Computed values

Q: What does r2SCAN+rVV10 give for monoclinic Bi2 Zr1 (C2/m)?
A: The partial DOS of Zr 4d states at EF per eV and Zr atom is 0.49, the partial DOS of Bi 6s states at EF per eV and Bi atom is 0.013 and the partial DOS of Bi 6p states at EF per eV and Bi atom is 0.18.